Computed values

Crystal  Symmetry  Case  Functional  Remark  Result
sinoite (disilicon dinitride oxide)  -  Sb on the Si site (Sb_Si), charge +1, atom: O with 1 Si at 1.66 Å and 1 Sb at 1.87 Å, 1.9 Å from the defect  r²SCAN  -  net Bader charge on O in the ground state -1.40 e; shift in the QTAIM atomic charge of O from its value in the defect-free crystal 0.24 e
Al diffusion along the Σ17 (410)[001] symmetric tilt grain boundary in fcc Cu  -  -  RPBE  the same calculation in r2SCAN missed its lab check  solute segregation energy from the preferred site in bulk copper (negative for binding) -0.06 eV
zinc-blende GaP  F-43m  Tc on Ga's site, net spin 0 μB at charge 0 and 1 μB at charge -1  HSE06 + one-dimensional multiphonon theory  from an extrapolated curve; other routes probably dominate; such values missed their lab check badly, and real capture can be far faster  electron-capture cross section of the 0 charge state at room temperature, direct multiphonon process 4.4e-17 cm²; electron-capture cross section of the 0 charge state at 150 K, direct multiphonon process 5.2e-18 cm²; electron-capture cross section of the 0 charge state at 450 K, direct multiphonon process 1.7e-16 cm²; direct multiphonon rate coefficient for electron capture at room temperature into the defect with initial charge q = 0 8.4e-10 cm³/s; Eσ for electron capture near 300 K, initial charge state q = 0 0.09 eV
hydrogen-covered (000-1) surface of 4H-SiC  -  neutral S atom on C's site, 0.98 nm² cell  RPBE//r²SCAN+rVV10  r2SCAN+rVV10 missed its lab check; a state is metallic, and so sensitive to the k-mesh  segregation energy from the fifth atomic layer to the top atomic layer, with that site's H gone to the gas as ½ H2 (negative if favourable) -2.42 eV
O–H⁺ bonded proton at the (100)-plane 180° domain wall in Pca2₁ orthorhombic HfO2  -  with the tetragonal pattern kept and the polar layers in register, charge +1, defect at (0.25, 0.75, 0.25) of the non-polar parent's cell, 3-fold O site, one defect per 51 Å² of wall  r²SCAN on r²SCAN+rVV10 geometries  not checked against measurements; uncorrected for its images' field, which can attract the wall  absolute value of the defect energy difference between the two domains 0.006 eV
SiBrCH₃* dissociation into SiCH₃* and Br* on the Si-terminated C49-TiSi₂(021) surface (a < c < b)  -  -  optB88-vdW//rev-vdW-DF2  not checked against measurements  ΔE_rxn (species adsorbed separately) -0.60 eV
pair of neutral Mg and W atoms in vacuum  -  lowest electronic state found, head-on collision, by centre-of-mass energy  scalar-relativistic MP2  not checked against measurements; lacks spin-orbit coupling, which matters here  internuclear separation at closest approach for E = 1 eV 2.129 Å; internuclear separation at closest approach for E = 3 eV 1.940 Å; internuclear separation at closest approach for E = 10 eV 1.629 Å; internuclear separation at closest approach for E = 30 eV 1.311 Å; internuclear separation at closest approach for E = 100 eV 1.018 Å
gas-phase formation of WCl5I and AlClI2 from WCl6 and AlI3 via ligand exchange  -  -  transition-state theory with Eckart tunneling on ωB97M-V//ωB97X-D3(BJ)  not checked against measurements  common logarithm of the high-pressure limiting rate coefficient in cm³ molecule⁻¹ s⁻¹ at 100 °C -17.2; common logarithm of the high-pressure limiting rate coefficient in cm³ molecule⁻¹ s⁻¹ at 200 °C -16.8; common logarithm of the high-pressure limiting rate coefficient in cm³ molecule⁻¹ s⁻¹ at 300 °C -16.5; common logarithm of the high-pressure limiting rate coefficient in cm³ molecule⁻¹ s⁻¹ at 400 °C -16.3
low-density non-crystalline InGaZnO4 (mass density 5.24 g/cm³)  -  O vacancy (charge +1; the missing O was bonded to 1 Ga and 2 Zn; nearest metals Ga at 1.5 Å, Zn at 1.8 Å, Zn at 2.1 Å, Zn at 3.4 Å and Ga at 3.6 Å)  HSE06  not checked against measurements; a learned potential made the glass  ΔE vs. the mean of the q+1 and q−1 charge states (state q never stable if ΔE > 0) 0.35 eV
gaseous Ir(CNMe)⁻  -  singlet, anion of: (methyl isocyanide)iridium  ωB97X-D3(BJ)  -  stockholder (Hirshfeld) charge on Ir -0.59 e; Hirshfeld charge on the methyl isocyanide ligand -0.41 e
hydroxylated α-Al2O3(0001), with 15.3 bridging OH per nm²  -  surface O atom (bonded to 2 Al, and to Si of the adsorbate; accepting an H bond from O; 0.1 Å above the adsorbate-free surface's top heavy atom) beside the adsorbed product of the step O-H* + SiH(NMe2)3 → O-SiH(NMe2)2* + HNMe2, coverage 0.73 per nm²  r²SCAN+rVV10  the product may have lower forms  shortest O-Al bond distance 1.85 Å; longest O-Al bond distance 2.04 Å; substrate–adsorbate bond distance d(O–Si) 1.63 Å; acceptor···H separation in the H bond accepted from O–H 2.21 Å
dissociation of aqueous [Fe(C5H7O2)(H2O)4]²⁺ into [Fe(C5H7O2)(OH)(H2O)3]⁺ and H⁺  -  ligand, in any protonation state: acetylacetonate  PBE0-D3(BJ)/SMD//B3LYP-D4 with 12 explicit outer waters  the same calculation in ωB97M-V/SMD missed its lab check; the method's mean absolute error on like measurements is 2.2 log units  ionisation constant pKa at 25 °C 4.8
SiCl3CH3 adsorbed on W(110)  -  -  detailed balance with unit sticking on rev-vdW-DF2  this method missed its lab check on binding energies  desorption rate constant at 200 °C, log10(k/s⁻¹) 10.0; desorption rate constant at 300 °C, log10(k/s⁻¹) 11.0; desorption rate constant at 400 °C, log10(k/s⁻¹) 11.7
Si-O bond-breaking step in PSG wet etching by aqueous HF (cluster model Si(OH)3-OPO(OH)2)  -  3 further explicit waters, etchant at 1 mol/L, associative path  ωB97M-V/SMD//B3LYP-D4  this method missed its lab check; the change with temperature is unreliable  maximum Gibbs energy rise from the reactants or any minimum to a later transition state at 80 °C 38.1 kJ mol⁻¹; log10 of the per-bond transition state theory rate in s⁻¹ at 80 °C in 1 M etchant 7.2
gas-phase ion-pair formation e⁻ + BMe2(OSiMe3) → BMe2⁺ + OSiMe3⁻ + e⁻  -  -  B2GP-PLYP-D3(BJ)//ωB97X-D3(BJ)  not checked against measurements  thermochemical threshold at 0 K 9.47 eV
amorphous SiO2 with 4.1 Si-CH3 per nm²  -  etch step (*O)3Si(CH3) + HF(g) → (*O)3SiF + CH4(g) (HF replacing CH3), at a site where one Si atom starts bonded to O at 1.62, O at 1.64, O at 1.67, C at 1.85 Å, 1.45 nm² cell  r²SCAN+rVV10  this method missed its lab check on barriers; may include the release of crowding strain; one patch of a glass that a learned potential made; one site of one small amorphous model  Ea from the adsorbed state 1.76 eV; saddle-point energy relative to the separated reactants 1.32 eV; reverse activation energy from the adsorbed products 3.24 eV